Computed values

Calculations on the recoil ejection of Cl from the surface of amorphous HfO2 with 6.7 OH per nm², then modified (added HCl: 0.8 per nm²) (kick along the outward normal to the Cl atom, which has 1 Cl-Hf bond to the surface and lies 1.27 Å below the highest atom, 1.19 nm² cell at 0 K) with r2SCAN molecular dynamics (remark: not checked against measurements; a learned potential made the glass) yield an outward kinetic energy left to the Cl once it has escaped (estimated after a recoil of 8.343 eV) of 1.90 eV.